First-principles data

Within r²SCAN with independent particles and HSE06's gap, Na12Ti2SiS12 (P-421c) (gap: HSE06, wavelength: 589, thickness: 500) is found to have a polarization anisotropy of the absorption onset of 0.15 eV, an α(589 nm) of 0.00 per μm, an electronic contribution to the relative permittivity at the independent-particle level of 4.16 and an Abbe value of 14.4.
KPO3 (P21/c) (gap: HSE06, wavelength: 589, thickness: 500) was studied in r²SCAN with independent particles and HSE06's gap, where its polarization anisotropy of the absorption onset equals 0.53 eV, its α(589 nm) equals 0.00 per μm, its electronic contribution to the relative permittivity at the independent-particle level equals 2.35 and its Abbe value equals 82.7.
Within r²SCAN+D4 with independent particles and HSE06's gap, SbSCl (Pm) is found to have a polarization anisotropy of the absorption onset of 0.62 eV.
Within r²SCAN with independent particles and G0W0's gap, ordered Na0.5Li0.5BeF3 (C2/c, monoclinic) (gap: G0W0, wavelength: 157, thickness: 500) is found to have a polarization anisotropy of the absorption onset of 0.36 eV, an α(157 nm) of 0.00 per μm, an electronic contribution to the relative permittivity at the independent-particle level of 1.73 and an Abbe value of 209.6.
La2O2S (Amm2, orthorhombic) was studied in an independent-particle absorption spectrum (r²SCAN, shifted to G0W0's gap), where its polarization anisotropy of the absorption onset equals 0.40 eV and its calculated blueshift of the optical absorption onset from the electronic band gap equals 0.58 eV.
Within r²SCAN with independent particles and G0W0's gap, antifluorite K2O (Fm-3m, cubic) (gap: G0W0, wavelength: 589, thickness: 500) is found to have a polarization anisotropy of the absorption onset of 0.00 eV, an α(589 nm) of 0.00 per μm, an electronic contribution to the relative permittivity at the independent-particle level of 2.77 and an Abbe value of 21.3.
KNaB10C2 (I4mm) (gap: G0W0, wavelength: 1550, thickness: 500) was studied in r²SCAN with independent particles and G0W0's gap, where its polarization anisotropy of the absorption onset equals 0.02 eV, its α(1550 nm) equals 0.00 per μm, its maximum theoretical power conversion efficiency (PCE) of a solar absorber layer 500 nm thick equals 0.2 % and its electronic contribution to the relative permittivity at the independent-particle level equals 5.51.
Within r²SCAN with independent particles and r²SCAN's gap, KTaN2 (I-42d) (gap: own, wavelength: 589, thickness: 500) is found to have a polarization anisotropy of the absorption onset of 0.23 eV, an α(589 nm) of 0.00 per μm, a maximum theoretical power conversion efficiency (PCE) of a solar absorber layer 500 nm thick of 3.2 %, an electronic contribution to the relative permittivity at the independent-particle level of 5.38 and an Abbe value of 8.6.
Within r²SCAN with independent particles and HSE06's gap, Ag2O4W (P1, triclinic) (gap: HSE06, wavelength: 589, thickness: 500) is found to have a polarization anisotropy of the absorption onset of 0.16 eV, an α(589 nm) of 0.00 per μm, a maximum theoretical power conversion efficiency (PCE) of a solar absorber layer 500 nm thick of 0.7 %, an electronic contribution to the relative permittivity at the independent-particle level of 4.68 and an Abbe value of 18.2.
Within r²SCAN with independent particles and HSE06's gap, O23Sb16 (P-421m, tetragonal) (gap: HSE06, wavelength: 589, thickness: 500) is found to have a polarization anisotropy of the absorption onset of 0.12 eV, an α(589 nm) of 0.00 per μm, a maximum theoretical power conversion efficiency (PCE) of a solar absorber layer 500 nm thick of 3.4 %, an electronic contribution to the relative permittivity at the independent-particle level of 4.50 and an Abbe value of 14.8.
Within r²SCAN with independent particles and HSE06's gap, Hg3SiF6 (P2/m) is found to have a polarization anisotropy of the absorption onset of 2.30 eV.
Within r²SCAN+D4 with independent particles and HSE06's gap, Br2Te2Th (C2/m, monoclinic) is found to have a polarization anisotropy of the absorption onset of 0.92 eV.
Ca4SnTe5 (I4/m, tetragonal) (gap: HSE06, wavelength: 589, thickness: 500) was studied in r²SCAN with independent particles and HSE06's gap, where its polarization anisotropy of the absorption onset equals 0.86 eV, its α(589 nm) equals 15.65 per μm, its maximum theoretical power conversion efficiency (PCE) of a solar absorber layer 500 nm thick equals 26.3 % and its electronic contribution to the relative permittivity at the independent-particle level equals 8.50.
Within r²SCAN+D4 with independent particles and HSE06's gap, O3W (P6mm, hexagonal) is found to have a polarization anisotropy of the absorption onset of 0.15 eV.
Within r²SCAN with independent particles and HSE06's gap, B8La7Li3O24 (P1, triclinic) (gap: HSE06, wavelength: 266, thickness: 500) is found to have a polarization anisotropy of the absorption onset of 0.22 eV, an α(266 nm) of 0.00 per μm, an electronic contribution to the relative permittivity at the independent-particle level of 3.23 and an Abbe value of 58.1.
Within r²SCAN+D4 with independent particles and HSE06's gap, Cl4OSi4 (Pm, monoclinic) is found to have a polarization anisotropy of the absorption onset of 2.25 eV.
S2SnZn (Pnma, orthorhombic) (gap: HSE06, wavelength: 589, thickness: 500) was studied in r²SCAN with independent particles and HSE06's gap, where its polarization anisotropy of the absorption onset equals 0.17 eV, its α(589 nm) equals 0.00 per μm, its maximum theoretical power conversion efficiency (PCE) of a solar absorber layer 500 nm thick equals 5.6 % and its electronic contribution to the relative permittivity at the independent-particle level equals 7.60.
F12Hg3K2Sn2 (C2/m, monoclinic) (gap: HSE06, wavelength: 589, thickness: 500) was studied in r²SCAN with independent particles and HSE06's gap, where its polarization anisotropy of the absorption onset equals 1.30 eV, its α(589 nm) equals 0.00 per μm and its electronic contribution to the relative permittivity at the independent-particle level equals 3.20.
CaCuNaO2 (I4mm, tetragonal) (gap: HSE06, wavelength: 589, thickness: 500) was studied in r²SCAN with independent particles and HSE06's gap, where its polarization anisotropy of the absorption onset equals 0.19 eV, its α(589 nm) equals 0.00 per μm, its maximum theoretical power conversion efficiency (PCE) of a solar absorber layer 500 nm thick equals 0.2 %, its electronic contribution to the relative permittivity at the independent-particle level equals 3.93 and its Abbe value equals 14.8.
Na4O12Si5 (Ima2, orthorhombic) (gap: HSE06, wavelength: 250, thickness: 500) was studied in r²SCAN+rVV10 with independent particles and HSE06's gap, where its polarization anisotropy of the absorption onset equals 0.09 eV, its α(250 nm) equals 0.00 per μm, its maximum theoretical power conversion efficiency (PCE) of a solar absorber layer 500 nm thick equals 0.0 %, its electronic contribution to the relative permittivity at the independent-particle level equals 2.22 and its Abbe value equals 76.2.
Within r²SCAN+rVV10 with independent particles and HSE06's gap, ordered K0.5Li0.5BeF3 (I4, tetragonal) (gap: HSE06, wavelength: 589, thickness: 500) is found to have a polarization anisotropy of the absorption onset of 0.19 eV, an α(589 nm) of 0.00 per μm, an electronic contribution to the relative permittivity at the independent-particle level of 1.70 and an Abbe value of 131.0.
α-GeTe (R3m, rhombohedral) was studied in an independent-particle absorption spectrum (r²SCAN+rVV10, shifted to G0W0's gap), where its polarization anisotropy of the absorption onset equals 0.14 eV, its maximum theoretical power conversion efficiency (PCE) of a solar absorber layer 500 nm thick equals 19.5 %, its α(1064 nm) equals 5.71 per μm, its refractive-index anisotropy at 1064 nm equals 1.695, its n at 1064 nm equals 7.94 and its calculated blueshift of the optical absorption onset from the electronic band gap equals 0.27 eV. When it is measured, the refractive index is 6 (polycrystal, 298 K, zero-frequency limit, electronic part only).
C2HfN4 (C2/c, monoclinic) (gap: HSE06, wavelength: 589, thickness: 500) was studied in r²SCAN+rVV10 with independent particles and HSE06's gap, where its polarization anisotropy of the absorption onset equals 0.44 eV, its α(589 nm) equals 0.00 per μm, its electronic contribution to the relative permittivity at the independent-particle level equals 4.21 and its Abbe value equals 15.2.